DFT results

CuFeCo4Se8 (I-4m2), neutral Fe-on-Co antisite, 28-atom cell by HSE06 (remark: not the ground state) => density of states within about 0.4 eV of the Fermi level 0.210 states/eV per atom, spin polarisation near the Fermi level 21.68 %, net spin moment of the cell 7.135 μB, largest spin moment on one atom 3.349 μB